Cu2SrSiSe4 (space group #23); HSE06 with spin–orbit coupling; undoped conductivity σ along lattice vector a divided by scattering time τ at 600 K: 7e-06 ×10¹⁸ per Ω m s; undoped conductivity σ along lattice vector a divided by scattering time τ at 900 K: 0.00090 ×10¹⁸ per Ω m s; intrinsic b-axis conductivity normalised by the relaxation time τ at 600 K: 8.9e-06 ×10¹⁸ per Ω m s; intrinsic b-axis conductivity normalised by the relaxation time τ at 900 K: 0.0011 ×10¹⁸ per Ω m s; undoped electrical conductivity over relaxation time along the c axis at 600 K: 8.2e-06 ×10¹⁸ per Ω m s; undoped electrical conductivity over relaxation time along the c axis at 900 K: 0.0010 ×10¹⁸ per Ω m s
C10H8AgN3O2 (space group #13); r2SCAN with spin–orbit coupling (remark: The undoped crystal's own electrons and holes change the coefficient by 10 μV/K or more up to 10¹⁹ per cm³ at 900 K, and the second set's often at heavier doping and lower temperature too. Those values hang on the gap, and on giving electrons and holes the same relaxation time. r2SCAN usually makes a gap too narrow. HSE06 gives these bands a gap of 2.16 eV); σ/τ (undoped, 600 K): 0.00048 ×10¹⁸ per Ω m s; σ/τ (undoped, 900 K): 0.021 ×10¹⁸ per Ω m s
In2CaSr2As4 (space group #12); r2SCAN with spin–orbit coupling (remark: The undoped crystal's own electrons and holes change the coefficient by 10 μV/K or more up to 10¹⁸ per cm³ at 600 K and up to 10¹⁹ at 900 K, and the second set's often at heavier doping and lower temperature too. Those values, of which some even have their sign reversed, hang on the gap, and on giving electrons and holes the same relaxation time. r2SCAN usually makes a gap too narrow. HSE06 gives these bands a gap of 0.73 eV); undoped σ/τ along the least conducting axis at room temperature: 0.00011 ×10¹⁸ per Ω m s; undoped σ/τ along the least conducting axis at 600 K: 0.024 ×10¹⁸ per Ω m s; undoped σ/τ along the least conducting axis at 900 K: 0.18 ×10¹⁸ per Ω m s
In2SiS3 (space group #2); HSE06 with spin–orbit coupling; σ/τ (undoped, 600 K): 0.00040 ×10¹⁸ per Ω m s; σ/τ (undoped, 900 K): 0.018 ×10¹⁸ per Ω m s
ScAuGe (space group P63mc); HSE06 with spin–orbit coupling; σ/τ (undoped, 300 K): 28 ×10¹⁸ per Ω m s; σ/τ (undoped, 600 K): 32 ×10¹⁸ per Ω m s; σ/τ (undoped, 900 K): 38 ×10¹⁸ per Ω m s
Cu2Mg2Ba3P4 (space group #164); HSE06 with spin–orbit coupling; σ/τ (undoped, 600 K): 0.0086 ×10¹⁸ per Ω m s; σ/τ (undoped, 900 K): 0.15 ×10¹⁸ per Ω m s
dipotassium trisulfide (K2S3) (space group #36); r2SCAN with spin–orbit coupling; undoped conductivity σ along lattice vector a divided by scattering time τ at 900 K: 0.0016 ×10¹⁸ per Ω m s; intrinsic b-axis conductivity normalised by the relaxation time τ at 900 K: 9.9e-05 ×10¹⁸ per Ω m s; undoped electrical conductivity over relaxation time along the c axis at 900 K: 0.00078 ×10¹⁸ per Ω m s
AgInS2 (space group Pna21); HSE06 with spin–orbit coupling; undoped conductivity σ along lattice vector a divided by scattering time τ at 900 K: 0.00028 ×10¹⁸ per Ω m s; intrinsic b-axis conductivity normalised by the relaxation time τ at 900 K: 0.00026 ×10¹⁸ per Ω m s; undoped electrical conductivity over relaxation time along the c axis at 900 K: 0.00030 ×10¹⁸ per Ω m s
AgPt2S4 (space group P2/m); HSE06 with spin–orbit coupling; σ/τ (undoped, 600 K): 0.00012 ×10¹⁸ per Ω m s; σ/τ (undoped, 900 K): 0.0082 ×10¹⁸ per Ω m s
FeB-type hafnium monosilicide (space group #62); r2SCAN with spin–orbit coupling (remark: The undoped crystal's own electrons and holes change the coefficient by 10 μV/K or more up to 10²¹ per cm³ at 300 K, up to 10²¹ at 600 K and up to 10²¹ at 900 K, and the second set's often at heavier doping and lower temperature too. Those values, of which some even have their sign reversed, hang on the overlap, and on giving electrons and holes the same relaxation time. HSE06 gives these bands no gap); undoped conductivity σ along lattice vector a divided by scattering time τ at room temperature: 120 ×10¹⁸ per Ω m s; undoped conductivity σ along lattice vector a divided by scattering time τ at 600 K: 120 ×10¹⁸ per Ω m s; undoped conductivity σ along lattice vector a divided by scattering time τ at 900 K: 130 ×10¹⁸ per Ω m s; intrinsic b-axis conductivity normalised by the relaxation time τ at room temperature: 130 ×10¹⁸ per Ω m s; intrinsic b-axis conductivity normalised by the relaxation time τ at 600 K: 140 ×10¹⁸ per Ω m s; intrinsic b-axis conductivity normalised by the relaxation time τ at 900 K: 150 ×10¹⁸ per Ω m s
MgSb2Se4 (space group #12); r2SCAN with spin–orbit coupling (remark: The undoped crystal's own electrons and holes change the coefficient by 10 μV/K or more up to 10¹⁸ per cm³ at 900 K, and the second set's often at heavier doping and lower temperature too. Those values hang on the gap, and on giving electrons and holes the same relaxation time. r2SCAN usually makes a gap too narrow. HSE06 gives these bands a gap of 1.21 eV); σ/τ (undoped, 600 K): 0.00060 ×10¹⁸ per Ω m s; σ/τ (undoped, 900 K): 0.021 ×10¹⁸ per Ω m s
molybdenum sulfoselenide (MoSeS) (space group #187); HSE06 with spin–orbit coupling; undoped conductivity σ along lattice vector a divided by scattering time τ at 600 K: 0.0011 ×10¹⁸ per Ω m s; undoped conductivity σ along lattice vector a divided by scattering time τ at 900 K: 0.042 ×10¹⁸ per Ω m s; undoped electrical conductivity over relaxation time along the c axis at 600 K: 0.00012 ×10¹⁸ per Ω m s; undoped electrical conductivity over relaxation time along the c axis at 900 K: 0.0045 ×10¹⁸ per Ω m s